HSEsol gives tetragonal SrGa<sub>6</sub> (space group P4/mmm, no. 123) a computed band-gap energy of 0.0 eV. r²SCAN gives tetragonal Al<sub>4</sub>NP<sub>2</sub>Sb (space group P-4m2, no. 115) (-0.8% biaxial strain in the (110) plane) a computed band-gap energy of 0.6 eV. HISS+SOC predicts that tetragonal TiAuZn<sub>2</sub> (space group P4/mmm, no. 123) has a computed band-gap energy of 0.0 eV. LDA gives Zr2Ir3Cd2 (space group R-3m) a computed band-gap energy of 0.0 eV. HLE17 gives tetragonal In<sub>4</sub>P<sub>2</sub>AsSb (space group P-4m2, no. 115) a computed band-gap energy of 0.0 eV. GGA-PBEsol predicts that Heusler TaCo<sub>2</sub>Al (-1.5% biaxial strain in the (001) plane) has a computed band-gap energy of 0.0 eV. HSE predicts that orthorhombic Ta<sub>7</sub>Al (space group Cmmm, no. 65) (on the lattice of V7Al) has a computed band-gap energy of 0.0 eV. GGA-PBEsol predicts that orthorhombic PtGe<sub>2</sub> (platinum digermanide) (space group Pnnm, no. 58) (+3.6% uniaxial strain along [001], other dimensions held) has a computed band-gap energy of 0.0 eV. Experimentally, unstrained PtGe2 (Pnnm) has a band gap of 0 eV (metallic, no gap). r2SCAN+rVV10 gives kesterite Cu2ZnSnSe4 (space group I-4) (+1% biaxial strain in the (100) plane) (remark: doubtful: the gap is so narrow that the bands may be crossed or inverted) a computed band-gap energy of 0.1 eV. Experimentally, unstrained Cu2ZnSnSe4 (kesterite, I-4) has a band gap of 1.05 eV (300 K, direct). GLLB-SC gives tetragonal GeSi<sub>5</sub> (space group I-4m2, no. 119) (-1.6% uniaxial strain along [001]) a computed band-gap energy of 0.7 eV. LDA (VWN) predicts that Ga3Al2BAs6 (space group P3m1) (+1.6% biaxial strain in the (0001) plane) (remark: doubtful: the gap is so narrow that the bands may be crossed or inverted) has a computed band-gap energy of 0.0 eV. HSE predicts that TiRuRhAl (space group F-43m) has a computed band-gap energy of 0.5 eV.